MgHg2Zn3Te6 (Pmm2, no. 25) by SCAN+rVV10 -> hole mass (harmonic mean over directions) 0.161 m_e
NiTi austenite, P = 16 GPa by DFT (LDA) -> reflectance at 589 nm 30.60 %, refractive index at 589 nm 2.629, extinction coefficient at 589 nm 1.408, refractive index at 193 nm 0.727, extinction coefficient at 193 nm 2.262
VMo2Si3C6 (P3m1) by DFT (r2SCAN) -> volume 11.3 Å³ per atom
Pb5S2SeTe2 (C2/m, no. 12) by DFT-PBEsol -> volume 29.0 Å³ per atom
ZrNi4In (F-43m, no. 216) by DFT-PBEsol -> density of states within about 0.2 eV of the Fermi level 0.851 states/eV per atom
RuFeCoGa (P4/nmm) by hybrid DFT (HSE06) -> computed band gap 0.00 eV
KTaO3 (Pm-3m), +2% biaxial strain in the (110) plane, other dimensions held by MACE-MPA-0 (machine-learned potential) -> energy relative to the unstrained cell 13.08 meV/atom, mean in-plane stress, positive in tension 7.674 GPa
FeCo4In5 (P4/mmm, no. 123) by PBEsol+DMFT -> largest lasting moment of a d shell in the paramagnet 1.782 μB, largest instantaneous moment of a d shell 2.268 μB, mass enhancement of the quasiparticles 2.799